DFT results

formula & space group & case & method & remark & result \\
\hline
InMn2 & Cmcm & - & r2SCAN & not the ground state; doubtful: it relaxed to a cell whose proportions differ from the given one's by over 8% & magnetic moment 2.51 Bohr magnetons per atom \\
As2Ba3In2P2 & Cm & +0.75% biaxial strain in the (001) plane & PBEsol & - & strain energy per atom 0.694 meV atom⁻¹; mean biaxial stress (tension positive) 0.556 GPa \\